{"formula": "rutile germania", "sg": "P4₂/mnm", "case": "Al-Si pair (AlGe–SiGe), charge 0, spin 1/2, about Cs symmetry, nucleus: O with 2 Ge at 1.85 to 1.87 Å and 1 Al at 1.91 Å, 2.7 Å from the atom with the most spin, mean of 2 alike", "xc": "r²SCAN on HSE06 geometries", "C_Q(¹⁷O) [MHz]": 6.32, "net spin within the atom's Voronoi cell [electrons]": 0.037}
{"formula": "gas-phase reaction Sr(OEt)2 → Sr(OH)(OEt) + C2H4", "xc": "ωB97M-V//PBE0-D3(BJ)", "remark": "not checked against measurements", "ΔG (298 K, 1 bar) [kJ mol⁻¹]": 8, "ΔG (500 K, 1 bar) [kJ mol⁻¹]": -25}